{"compound": "reaction [Sb(C₆H₄O₂)(OH)(H₂O)](aq) ⇌ [Sb(C₆H₄O₂)(OH)₂]⁻(aq) + H⁺(aq)", "system": "ligand, in any protonation state: catecholate", "method": "ωB97M-V/SMD//B3LYP-D4 with no outer waters and a literature proton hydration energy", "remark": "this method missed its lab check; the method's mean absolute error on like measurements is 4.1 log units", "pKa at 25 °C": 6.7, "standard Gibbs energy of reaction at 25 °C [kJ/mol]": 38.4}